First-principles data

C2H4(ads) → CH2CH(ads) + H(ads) on Rh(111) at a C precoverage of 4.0 nm⁻², in-plane cell area 1.01 nm² | harmonic transition-state theory on optB88-vdW//rev-vdW-DF2 (remark: the same calculation in rev-vdW-DF2 missed its lab check on clean surfaces' barriers; any barrier to entering the layer is left out) | log10 of the reactive sticking coefficient at 300 °C, neglecting site blocking by the layer: -0.2
reaction Ru(Me-amd)2(CO)2* → Ru(CH3NC(CH3)NCH2)(Me-amd)(CO)2* + H* on Ru(0001) precovered with 10.1 H per nm², 1.59 nm² cell, Me-amd: N,N'-dimethylacetamidinate | harmonic transition-state theory on RPBE//rev-vdW-DF2 (remark: the search may have missed a lower arrangement of the layer; any barrier to entering the layer is left out; may be too fast, as any rise to the separated fragments isn't counted) | log10 of the reactive sticking coefficient at 300 °C, neglecting site blocking by the layer: -23.8
reaction CO2* → CO* + O* on Al/Ni-terminated NiAl(110) precovered with 4.3 CO per nm², in-plane cell area 0.94 nm² | harmonic transition-state theory on rev-vdW-DF2 (remark: this method missed its lab check on clean surfaces' barriers; any barrier to entering the layer is left out; the saddle is mainly another motion than the bond's breaking) | log10 of the reactive sticking coefficient at 300 °C, neglecting site blocking by the layer: -1.3
Si2H6(ads) → SiH3SiH2(ads) + H(ads) on Mo(110) at an O precoverage of 8.0 nm⁻², in-plane cell area 1.12 nm² | harmonic transition-state theory on RPBE//rev-vdW-DF2 (remark: the layer rearranges into a higher form than its reference, and a lower one may exist) | log10 of the reactive sticking coefficient at 300 °C, neglecting site blocking by the layer: 0.0
elementary step Si3H8* + * → SiH3SiH2* + SiH3* on Si-terminated CoSi2(111) | harmonic transition-state theory on r²SCAN+rVV10//rev-vdW-DF2 (remark: the same calculation in rev-vdW-DF2 missed its lab check on barriers) | log10 of the reactive sticking coefficient at 300 °C: -6.9
bromine transfer to the surface (TiBr4* → TiBr3* + Br*) on Si-terminated C54-TiSi2(111) with an initial Ti adatom density of 17.6 nm⁻², in-plane cell area 1.36 nm² | harmonic transition-state theory on r²SCAN+rVV10//rev-vdW-DF2 (remark: the same calculation in rev-vdW-DF2 missed its lab check on clean surfaces' barriers; may include the slab's own magnetism; may be too fast, as any rise to the separated fragments isn't counted) | log10 of the reactive sticking coefficient at 300 °C: 0.0
bond scission of adsorbed AlBr3 that gives AlBr2* and Br* on tungsten (110) | harmonic transition-state theory on rev-vdW-DF2 (remark: this method missed its lab check on barriers) | log10 of the reactive sticking coefficient at 300 °C: 0.0
conversion of the SiI3OC(CH3)(CHC(CH3)(O)) adsorbate to acetylacetonate and SiI3 adspecies at the Si-terminated (011) face of PtSi (Miller indices for a unit cell with b < a < c), acac: acetylacetonate | harmonic transition-state theory on RPBE//rev-vdW-DF2 (remark: only an estimate, as no saddle converged) | log10 of the reactive sticking coefficient at 300 °C: -6.5
the reaction C2H2* → 2 CH* on Ir(111) precovered with 16.5 Si per nm², 1.03 nm² cell | harmonic transition-state theory on rev-vdW-DF2 (remark: this method missed its lab check on clean surfaces' barriers; the layer has a lower arrangement that the search missed; the surface itself rearranges; the layer is metastable) | log10 of the reactive sticking coefficient at 300 °C: 0.0
SiH3Cl* → SiH3* + Cl* on Si-terminated tetragonal MoSi2(112) with 16.9 preadsorbed Si atoms/nm², in-plane cell area 1.24 nm² | harmonic transition-state theory on r²SCAN+rVV10//rev-vdW-DF2 (remark: the same calculation in rev-vdW-DF2 missed its lab check on clean surfaces' barriers; the layer has a lower arrangement that the search missed; the surface itself rearranges; counts from the reactant's rearranged layer) | log10 of the reactive sticking coefficient at 300 °C: -5.5
reaction SiH2Cl2* → SiH2Cl* + Cl* on Co/Si-terminated CoSi(100) precovered with 8.5 Cl per nm², in-plane cell area 1.17 nm² | harmonic transition-state theory on rev-vdW-DF2 (remark: this method missed its lab check on clean surfaces' barriers; the layer rearranges into a higher form than its reference, and a lower one may exist) | log10 of the reactive sticking coefficient at 300 °C, neglecting site blocking by the layer: -26.1
the reaction Al(CH3CH(CH2)CH3)3* → Al(CH3CH(CH2)CH3)2* + CH3CH(CH2)CH3* on Al-terminated θ-CuAl2(001) precovered with 15.9 Al per nm², 1.83 nm² cell | harmonic transition-state theory on rev-vdW-DF2 (remark: this method missed its lab check on clean surfaces' barriers; the surface itself rearranges; no saddle was found on the path; may be too fast, as any rise to the separated fragments isn't counted) | log10 of the reactive sticking coefficient at 300 °C: 0.0
reaction AlH2(Me-amd)* → AlH(Me-amd)* + H* on Al/Ir-terminated IrAl(110), Me-amd: N,N'-dimethylacetamidinate | harmonic transition-state theory on rev-vdW-DF2 (remark: this method missed its lab check on barriers) | log10 of the reactive sticking coefficient at 300 °C: 0.0
Al(C2H5)3* → Al(C2H5)2* + C2H5* on Al-terminated RuAl(100) with 14.9 preadsorbed Al atoms/nm², in-plane cell area 1.07 nm² | harmonic transition-state theory on rev-vdW-DF2 (remark: this method missed its lab check on clean surfaces' barriers; the layer is metastable; no saddle, as the path falls straight to the products; may be too fast, as any rise to the separated fragments isn't counted) | log10 of the reactive sticking coefficient at 300 °C: 0.0